Calculated properties

Formula	Space group	System	Method	Work function φ [eV]
PdAu₂Sn₆(1 0 0) surface	C2/m, No. 12	5.0 Å thick film	hybrid DFT (HSE06)	4.44
Cs₂TaBr₆(0001) surface	P3̄m1, No. 164	6.3 Å thick film	r2SCAN+SOC	3.49